First-principles data

Compound; Space group; Functional; Result
monoclinic YLi3Br6; C2/m, No. 12; r²SCAN+rVV10; calculated band-gap energy 4.50 eV
triclinic VCrO2F4; P1, No. 1; r²SCAN+rVV10; average volume per atom 11.3 Å³/atom